At the RPBE level, interstitial H at the coincidence interface of Pnma NiSi(010) with Ta-terminated WC-type TaN(0001) (interfacial solute density of one atom per 1.42 nm², 5:19 surface cells in coincidence at 7.4°, TaN side strained by 3.5% and -3%) (remark: not checked against measurements; an idealized interface, with no sites tried inside the TaN) shows a segregation energy from an interstitial site in bulk NiSi (negative if bound) (most stable site) of -1.19 eV.